Computed values

In experiments on PbSe (rocksalt, Fm-3m), the smallest direct gap is 0.29 eV (300 K, direct). HSE06 gives lead monoselenide (space group P6<sub>3</sub>mc, no. 186) a theoretical smallest valence-to-conduction band gap at the same k-point of 0.368 eV. N12-SX predicts that Al<sub>2</sub>RbCsS<sub>4</sub> (space group C2, no. 5) (-3% [010] uniaxial strain, lateral dimensions fixed) has a theoretical smallest valence-to-conduction band gap at the same k-point of 4.670 eV. HSEsol gives In<sub>2</sub>Al<sub>2</sub>PAsSb<sub>2</sub> (space group Fmm2, no. 42) (uniaxial strain ∥ [100]: -1%) a theoretical smallest valence-to-conduction band gap at the same k-point of 0.843 eV, a strain energy E<sub>s</sub> of 0.773 meV per atom and a longitudinal stress in uniaxial tension (+) or compression (−) of -0.916 GPa. optB88-vdW predicts that scandium orthoaluminate (space group P2<sub>1</sub>/m, no. 11) has a theoretical smallest valence-to-conduction band gap at the same k-point of 4.972 eV. When unstrained C (diamond, Fd-3m) is measured, the smallest direct gap is 7.3 eV. GLLB-SC predicts that diamond (carbon) (+2.4% (110) biaxial strain, out-of-plane dimension fixed) has a theoretical smallest valence-to-conduction band gap at the same k-point of 6.350 eV. HSE06+D3(BJ) gives 1T-hafnium(IV) sulfide ((0001)-plane biaxial strain: +1.5%) a theoretical smallest valence-to-conduction band gap at the same k-point of 2.755 eV. PBE0-1/3 predicts that sulfur(VI) oxide (space group P2<sub>1</sub>/c, no. 14) ((010)-plane biaxial strain: +2%) has a theoretical smallest valence-to-conduction band gap at the same k-point of 9.326 eV. HSE06 gives ZnHgCd<sub>2</sub>Se<sub>4</sub> (space group Amm2, no. 38) a theoretical smallest valence-to-conduction band gap at the same k-point of 1.091 eV and a directionally averaged hole effective mass (harmonic mean) of 0.234 m₀. HISS+SOC predicts that Ca<sub>3</sub>P<sub>2</sub>O<sub>8</sub> (space group C2/m, no. 12) has a theoretical smallest valence-to-conduction band gap at the same k-point of 8.537 eV. rMGGAC predicts that Cd3Hg2S5 (space group R3m) has a theoretical smallest valence-to-conduction band gap at the same k-point of 1.211 eV. HSE06 gives Zn<sub>5</sub>SSe<sub>3</sub>Te (space group Imm2, no. 44) a theoretical smallest valence-to-conduction band gap at the same k-point of 2.104 eV. DD-PBE0 predicts that Li3TaSSe3 (space group R3m) has a theoretical smallest valence-to-conduction band gap at the same k-point of 5.142 eV. HSE06 predicts that BiLi<sub>2</sub>SbO<sub>4</sub> (space group P2/m, no. 10) has a theoretical smallest valence-to-conduction band gap at the same k-point of 1.984 eV. HSE06 predicts that Ga<sub>4</sub>InP<sub>5</sub> (space group R3m, no. 160) has a theoretical smallest valence-to-conduction band gap at the same k-point of 2.022 eV. GW (G₀W₀@HSE06) predicts that potassium hexafluorotantalate(V) (space group P4<sub>2</sub>/mcm, no. 132) has a theoretical smallest valence-to-conduction band gap at the same k-point of 11.69 eV. HSE06 gives Ca4PCl5 (space group C2/m) a theoretical smallest valence-to-conduction band gap at the same k-point of 2.867 eV.